With r²SCAN+U, we obtain for Zn<sub>3</sub>MnO<sub>4</sub> in I-42m a mean atomic spin moment of manganese including its induced spin density of 5 μ_B. Calculations on ScAlIrO<sub>6</sub> in P-31c with DFT (r2SCAN) yield a mean atomic spin moment of iridium including its induced spin density of 2.66 μ_B. With DFT (r2SCAN), we obtain for AgOs(PO<sub>4</sub>)<sub>2</sub> in C2/m a mean atomic spin moment of osmium including its induced spin density of 3 μ_B. With r²SCAN+U, we obtain for EuAl<sub>2</sub>Se<sub>2</sub>S<sub>2</sub> in Cccm a mean atomic spin moment of europium including its induced spin density of 6.98 μ_B.